Calculated properties

polar orthorhombic HfO2 in Pca21, point defect Cr(i) by G0W0 from r2SCAN + r2SCAN relaxation energies (remark: a lower state may be missing; less sure for a partly filled d or f shell; the host's gap may be too narrow; not converged with the cell's size; not checked against measurements) -> E(0/+1) - E_VBM 4.88 eV
N in place of O with additional F near the interface of amorphous SiO2 atop amorphous InGaZnO4 in model 2, 6.4 Å into the a-InGaZnO4 from interface 1 by r2SCAN (remark: one site in one model; a metastable level in HSE06; the glass itself may hold the carrier; includes a wider rearrangement of the stack; the same calculation in HSE06 missed its lab check) -> +2/+1 trap level above the valence band edge of amorphous InGaZnO4 0.27 eV, +1/0 trap level above the valence band edge of amorphous InGaZnO4 1.11 eV
the reaction AlH(Cp)* → AlH* + (Cp)* on Al/Ni-terminated NiAl(110) by RPBE//rev-vdW-DF2 (remark: this method puts whole depositions too far uphill) -> reaction energy E_rxn, non-interacting separate adsorbates 0.82 eV
the reactant complex of the gas-phase reaction MoOF4 + cyclo[CH2SiH2CH2SiH2] → MoO(CH2SiH2CH2SiH2F)F3, singlet; second reactant: a molecular model of a carbosilane ring of two Si; surface modeled: a low-k organosilicate by ωB97X-D3(BJ) -> Mo–F separation for the bond that undergoes scission in the reaction 1.85 angstrom, Mo–F Mayer BO (bond cleaved in the reaction) 0.84, Si–C separation for the bond that undergoes scission in the reaction 1.88 angstrom, Si–C Mayer BO (bond cleaved in the reaction) 1.07, Mo–C separation for the bond created by the reaction 4.11 angstrom, Mayer bond order of the new Mo–C bond made by the reaction 0.00
vertical heterostructure of two MoSe2 layers beneath one WSe2 layer, arranged AbA BaB AcA from the bottom up, stacking order: bottom → top, anions: uppercase, in-plane lattices: strained to match by rev-vdW-DF2 with spin-orbit coupling (remark: not checked against measurements) -> layer 2 contribution to the CBM (layers counted from the bottom) 54 %, layer 3 contribution to the CBM (layers counted from the bottom) 10 %
Co(CO)(NO) on Si-terminated CoSi2(111) by rev-vdW-DF2 -> C–O bond distance in the adsorbate 1.15 angstrom, Co–N bond distance in the adsorbate 1.94 angstrom, N–O bond distance in the adsorbate 1.42 angstrom
ZrB2 in P6/mmm, AlB2-type structure, in shear on (0001) along [1-100], other stresses relaxed by PBEsol (remark: not checked against measurements; in r2SCAN an instability sets in before the peak) -> engineering shear strain γm corresponding to the stress maximum 28 %
Co-substituted polar orthorhombic HfO2 with Co on 9.38% of cation sites and 4.69% of the O sites vacant to compensate it, zero external stress, single Hf29Co3O61 SQS cell, concerted ferroelectric switching via tetragonal geometry by r2SCAN+rVV10 (remark: not checked against measurements) -> barrier height for polarization switching 21.5 meV per formula unit, energy of the switched state relative to the initial state, with the dopant sites unchanged 16.7 meV per formula unit, c-axis spontaneous polarization, half the polarization change on switching 42.3 μC/cm²
AlMe3 adsorbed on Si(111), with one CH3 on each top Si atom, non-dissociative adsorption, θ = 0.87 nm⁻² by r2SCAN+rVV10 -> shortest non-bonded adsorbate Al to surface C distance 2.93 angstrom
LuNiB4 in Pbam, r2SCAN structure, axes c < a < b by HSE06 + Boltzmann transport with a constant mean free path (remark: not checked against measurements) -> Δρ⊥/ρ0 (orbital, averaged over three axes, Bλ = 100 T·nm) 2.0 %, Δρ⊥/ρ0 (orbital, averaged over three axes, Bλ = 1000 T·nm) 51 %, orbital Δρ/ρ (B ∥ I, three-axis average, Bℓ = 100 T nm) 1.2 %, orbital Δρ/ρ (B ∥ I, three-axis average, Bℓ = 1000 T nm) 25 %
a-SiO2 (4.1 OH/nm²), inhibitor layer of chlorotrimethylsilane (bound by SiMe3Cl + H* → SiC3H9* + HCl), 1.45 nm² surface unit cell by rev-vdW-DF2//r2SCAN+rVV10 (remark: r2SCAN+rVV10 missed its lab check on layers' densities and losses; one patch of a glass that a learned potential made; the slab has a lower form; this layer may not form) -> areal density at saturation (limit: no sites left, or further molecules bound more than 0.5 eV less strongly than the first) 2.8 molecules per nm²
tetragonal polymorph of HfO2 (P42/nmc) with 6.25% of its cation sites taken by Y and 6.25% by Ta, fully relaxed Hf28Y2Ta2O64 supercell, one special quasi-random structure by HSE06 (remark: the same calculation in r2SCAN+rVV10 missed its lab check; the tetragonal cell is distorted, and is tetragonal only on average; functionals disagree widely) -> mean static dielectric constant at fixed strain 41.8, minimum principal value of the static relative permittivity tensor at fixed strain 20.0, intermediate principal static dielectric constant at constant strain 48.9, largest principal low-frequency dielectric constant, clamped (fixed strain) 56.4